compound	symmetry	functional	result
InTi₄SiN₂	P6̄m2	r2SCAN	average QTAIM charge of Ti 1.45 e; average QTAIM charge of In -0.85 e; average QTAIM charge of Si -1.15 e; average QTAIM charge of N -1.91 e
Li2TaNbO6	R3	r2SCAN	average QTAIM charge of Li 0.91 e; average QTAIM charge of Ta 3.02 e; average QTAIM charge of Nb 2.90 e; average QTAIM charge of O -1.29 e
Ca-Au-Zn-Ga compound CaAu₂ZnGa₂	P3̄m1	r2SCAN	average QTAIM charge of Ca 1.45 e; average QTAIM charge of Au -1.17 e; average QTAIM charge of Zn 0.45 e; average QTAIM charge of Ga 0.22 e
calcium gold silicide Ca₃Au₂Si₃	Cmcm	r2SCAN	average QTAIM charge of Ca 1.42 e; average QTAIM charge of Au -1.36 e; average QTAIM charge of Si -0.52 e
Mn-Cu-Zn compound Mn₂CuZn₁₂	Pmmm	r2SCAN	average QTAIM charge of Mn 0.47 e; average QTAIM charge of Cu -0.20 e; average QTAIM charge of Zn -0.06 e
Pd-Zn compound Pd₃Zn₅	Fmmm	r2SCAN	average QTAIM charge of Pd -0.53 e; average QTAIM charge of Zn 0.32 e
CrFeO₂F₂	Pmm2	r2SCAN+U+rVV10	average QTAIM charge of Fe 1.99 e; average QTAIM charge of Cr 1.94 e; average QTAIM charge of O -1.23 e; average QTAIM charge of F -0.73 e
C14H8N2O4	Pc	r2SCAN+rVV10	average QTAIM charge of C 0.43 e; average QTAIM charge of H 0.18 e; average QTAIM charge of O -1.22 e; average QTAIM charge of N -1.31 e
eldfellite-type NaVS₂O₈	-	r2SCAN+U	average QTAIM charge of Na 0.92 e; average QTAIM charge of V 2.08 e; average QTAIM charge of S 4.10 e; average QTAIM charge of O -1.40 e
BaPd2Al9	P6/mmm	r2SCAN	average QTAIM charge of Ba 1.16 e; average QTAIM charge of Pd -4.45 e; average QTAIM charge of Al 0.86 e
magnesium platinum silicide MgPt₅Si	P4/mmm	r2SCAN	average QTAIM charge of Mg 1.67 e; average QTAIM charge of Pt -0.66 e; average QTAIM charge of Si 1.63 e
Y4Ru3	I-43m	r2SCAN	average QTAIM charge of Y 1.43 e; average QTAIM charge of Ru -1.90 e
Sr-Pd-Cu compound Sr₄Pd₃Cu	Pmm2	r2SCAN	average QTAIM charge of Sr 1.28 e; average QTAIM charge of Pd -1.40 e; average QTAIM charge of Cu -0.94 e
VCaTeO₆	P3̄1c	r2SCAN	average QTAIM charge of Ca 1.69 e; average QTAIM charge of V 2.21 e; average QTAIM charge of Te 3.41 e; average QTAIM charge of O -1.22 e
CaMnSi	P4/nmm	r2SCAN	average QTAIM charge of Ca 1.35 e; average QTAIM charge of Mn 0.38 e; average QTAIM charge of Si -1.74 e
Ba2HTeF	I-4m2	r2SCAN+rVV10	average QTAIM charge of Ba 1.48 e; average QTAIM charge of H -0.71 e; average QTAIM charge of Te -1.39 e; average QTAIM charge of F -0.86 e
C₁₆H₁₄N₄O₂S	P1̄	r2SCAN+rVV10	average QTAIM charge of C 0.10 e; average QTAIM charge of H 0.07 e; average QTAIM charge of O -1.37 e; average QTAIM charge of N -0.75 e; average QTAIM charge of S 3.16 e
osmium oxypentafluoride	Pnma	r2SCAN+rVV10	average QTAIM charge of Os 3.12 e; average QTAIM charge of O -0.49 e; average QTAIM charge of F -0.53 e
CH3EuO7S	P43	r2SCAN+rVV10	average QTAIM charge of Eu 2.26 e; average QTAIM charge of H 0.46 e; average QTAIM charge of C 1.68 e; average QTAIM charge of S 4.13 e; average QTAIM charge of O -1.35 e
Cs2NbAtBr5	Fmm2	r2SCAN+rVV10	average QTAIM charge of Cs 0.85 e; average QTAIM charge of Nb 1.90 e; average QTAIM charge of At -0.49 e; average QTAIM charge of Br -0.62 e
Y-Rh compound Y₄Rh₃	R3̄m	r2SCAN	average QTAIM charge of Y 1.52 e; average QTAIM charge of Rh -2.03 e
Y-Mg-Ag compound Y₄MgAg₅	P4/mmm	r2SCAN	average QTAIM charge of Y 1.59 e; average QTAIM charge of Mg 1.48 e; average QTAIM charge of Ag -1.57 e
TcTl₂Br₄Cl₂	C2/m	r2SCAN+rVV10	average QTAIM charge of Tl 0.76 e; average QTAIM charge of Tc 1.52 e; average QTAIM charge of Br -0.48 e; average QTAIM charge of Cl -0.56 e
copper indium fluoride CuInF₆	C2/m	r2SCAN+rVV10	average QTAIM charge of Cu 1.78 e; average QTAIM charge of In 2.23 e; average QTAIM charge of F -0.67 e